Within rVV10, a sheet of ordered MoS₁.₅Se₀.₅ (space group Pmc2₁) (2 layers) is found to have a computed minimum direct band gap of 1.172 eV.
Within DFT-r2SCAN, In2Al3As5 (space group Cm) is found to have a computed minimum direct band gap of 1.401 eV.
Within AM05, CsNaPtAs₂ (space group Cmcm) is found to have a computed minimum direct band gap of 0.852 eV.
a (100)-oriented SrInAlTe₄ surface (space group P4/nbm) (4.1 Å film) was studied in DFT-PBEsol, where its computed minimum direct band gap equals 1.716 eV.